First-principles data

a-InGaZnO4 (cooling rate 270 K/ps), O atom (bonded to 2 In and 1 Zn; 3.05 Å from the defect) at interstitial H (charge -1; as H on metal; nearest metals Ga at 1.6 Å, Ga at 2.3 Å, In at 2.5 Å, Ga at 3.0 Å and Ga at 3.2 Å)
functional: LAK on r²SCAN geometries
remark: such values missed their lab check; a learned potential made the glass; usually not the lowest form at this charge
¹⁷O QCC (C_Q): 5.53 MHz